First-principles data

* δ-Ni2Al3, +0.75% shear deformation between [1-100] and [0001]: MACE-MPA-0 (machine-learned potential) energy relative to the unstrained cell 0.214 meV/atom, shear stress 0.663 GPa
* ScTa2Ga4 in I4/mmm, +1.5% biaxial strain in the (001) plane, other dimensions held: SevenNet-l3i5 (machine-learned potential) energy relative to the unstrained cell 5.949 meV/atom, mean in-plane stress, positive in tension 3.452 GPa
* AlNi2Hf2As in I-42d, -1% strain applied along the [001] axis: MACE-MPA-0 (machine-learned potential) energy relative to the unstrained cell 0.871 meV/atom, uniaxial stress, positive in tension -1.662 GPa
* SnSb2O6 in C2/c, -0.8% (001) biaxial strain: MACE-MPA-0 (machine-learned potential) energy relative to the unstrained cell 0.952 meV/atom, mean in-plane stress, positive in tension -1.409 GPa
* Fe4TiSi3 in P4/mmm, -2% biaxial strain in the (001) plane: MACE-MPA-0 (machine-learned potential) energy relative to the unstrained cell 12.98 meV/atom, mean in-plane stress, positive in tension -9.706 GPa
* SnTe2 in P63mc, -3% biaxial strain in the (0001) plane, other dimensions held: r²SCAN+rVV10 energy relative to the unstrained cell 20.28 meV/atom, mean in-plane stress, positive in tension -3.525 GPa
* RhSbS in Pmn21, -0.75% strain applied along the [100] axis: DFT (r2SCAN) energy relative to the unstrained cell 0.508 meV/atom, uniaxial stress, positive in tension -1.035 GPa
* Ag2Pd5Te in I4mm, +1.2% strain applied along the [001] axis: SevenNet-0 (machine-learned potential) energy relative to the unstrained cell 0.432 meV/atom, uniaxial stress, positive in tension 0.674 GPa
* Mo2PbSrO8 in I-4, uniaxial strain ∥ [001]: +1.6%, transverse dimensions constant: MACE-MPA-0 (machine-learned potential) energy relative to the unstrained cell 1.150 meV/atom, uniaxial stress, positive in tension 1.484 GPa
* ordered Sr0.5Ca0.5CuAs in P-3m1, +1.5% strain applied along the [0001] axis: DFT (r2SCAN) energy relative to the unstrained cell 1.038 meV/atom, uniaxial stress, positive in tension 1.238 GPa
* NbGaBa2O6 in P4/mmm, -0.8% strain applied along the [100] axis: DFT-PBEsol energy relative to the unstrained cell 0.661 meV/atom, uniaxial stress, positive in tension -2.118 GPa
* 4H-zinc(II) sulfide in P63mc, uniaxial strain ∥ [0001]: +2%, transverse dimensions constant: Stillinger-Weber (force field) energy relative to the unstrained cell 2.469 meV/atom, uniaxial stress, positive in tension 1.967 GPa